[DFT (PBEsol)] Cr3C2 (R-3c), Fe substituting for Cr, 1 in 24: density of states within about 0.4 eV of the Fermi level = 1.029 states/eV per atom, spin polarisation near the Fermi level = 0.31 %, net spin moment of the cell = 1.754 μB, largest spin moment on one atom = 0.615 μB
[DFT (PBEsol)] LiNiH3 (Pm-3m): density of states within about 0.4 eV of the Fermi level = 0.154 states/eV per atom
[BEEF-vdW] Pt6Cu5As (Immm), neutral Pt-on-Cu antisite defect (site 1 of 3), 36 atoms per supercell: density of states within about 0.4 eV of the Fermi level = 0.484 states/eV per atom
[vdW-DF2] Au4ZnGe (Fddd): density of states within about 0.4 eV of the Fermi level = 0.364 states/eV per atom
[DFT (PBEsol)] Ag3GaTe4 (I-42m), Se substituting for Te, on 1 of 16 sublattice sites: density of states within about 0.4 eV of the Fermi level = 0.552 states/eV per atom
[DFT (PBEsol)] CaYPt4In2 (P-6m2), neutral In-on-Y antisite defect, 32 atoms per supercell: density of states within about 0.4 eV of the Fermi level = 0.436 states/eV per atom
[r2SCAN meta-GGA] TiMnFe4 (F-43m), Sc substituting for Ti, on 1 of 4 sublattice sites (remark: doubtful): density of states within about 0.4 eV of the Fermi level = 0.819 states/eV per atom, spin polarisation near the Fermi level = -16.81 %, net spin moment of the cell = 44.97 μB, largest spin moment on one atom = 3.639 μB
[WC] Zr3Zn3N (Fd-3m), Ta substituting for Zr, on 1 of 12 sublattice sites: density of states within about 0.4 eV of the Fermi level = 0.649 states/eV per atom
[HSE06 hybrid DFT] Ca2Ag (Pnma), neutral Ca-on-Ag antisite, 24-atom cell: density of states within about 0.4 eV of the Fermi level = 0.696 states/eV per atom
[DFT (PBEsol)] Y5Hf3N8 (R-3m): density of states within about 0.4 eV of the Fermi level = 0.188 states/eV per atom
[BLYP] Mg2Ir3Zn3 (Amm2), Ag substituting for Ir (site 2 of 2), on 1 of 9 sublattice sites: density of states within about 0.4 eV of the Fermi level = 0.362 states/eV per atom
[DFT (PBEsol)] VRu2Si (P4/mmm), Ta substituting for vanadium, on 1 of 8 sublattice sites: density of states within about 0.4 eV of the Fermi level = 0.952 states/eV per atom, spin polarisation near the Fermi level = 40.45 %, largest spin moment on one atom = 0.814 μB